Computed values

compound	case	theory	remark	0 K thermochemical threshold energy [eV]
the gas-phase dissociative electron attachment e⁻ + Mg(CF3)Cl → MgCl + CF3⁻	-	ωB97M-V//ωB97X-D3(BJ)	not checked against measurements	1.07
the gas-phase dissociative electron attachment e⁻ + TiEt → Ti⁻ + C2H5	-	CCSD(T)//ωB97X-D3(BJ)	not checked against measurements	1.86
gas-phase dissociative electron attachment e⁻ + AlMe3(C2H4) → AlMe3⁻ + C2H4	-	r2SCAN-D4//ωB97X-D3(BJ)	not checked against measurements	0.28
gas-phase dissociative electron attachment e⁻ + allyl → CH2CHCH⁻ + H	parent molecule: allyl radical	r2SCAN-D4//ωB97X-D3(BJ)	not checked against measurements	3.84
dissociation of an isolated SiH₄ molecule into SiH₃ and H⁻ upon capture of a free electron	-	r2SCAN-D4//ωB97X-D3(BJ)	not checked against measurements	3.03
gas-phase dissociative ionization e⁻ + BEt2 → BEt + C2H5⁺ + 2 e⁻	-	ωB97M-V//ωB97X-D3(BJ)	not checked against measurements	11.00
gas-phase ion-pair formation e⁻ + RuMeF3 → RuF3⁻ + CH3⁺ + e⁻	-	PBE0-D3(BJ)//ωB97X-D3(BJ)	not checked against measurements; a ground state's spin is unsure	9.25
Br⁻ + SnBr₂⁺ ion-pair channel of gas-phase SnBr₃ under electron impact	-	CCSD(T)//ωB97X-D3(BJ)	not checked against measurements	7.63
the gas-phase ion-pair formation e⁻ + SiH2(SiMe3) → SiH2⁻ + SiMe3⁺ + e⁻	-	CCSD(T)//ωB97X-D3(BJ)	not checked against measurements	7.72
O atom elimination from OsO₄ upon gas-phase electron capture to leave the OsO₃⁻ anion	-	B2GP-PLYP-D3(BJ)//ωB97X-D3(BJ)	not checked against measurements	2.62
gas-phase dissociative ionization e⁻ + AlHMe → AlH⁺ + CH3 + 2 e⁻	-	PBE0-D3(BJ)//ωB97X-D3(BJ)	not checked against measurements	10.19
Cl⁻ + ZrH₂⁺ ion-pair channel of gas-phase ZrH₂Cl under electron impact	-	B2GP-PLYP-D3(BJ)//ωB97X-D3(BJ)	not checked against measurements; a structure keeps a stray imaginary mode	8.84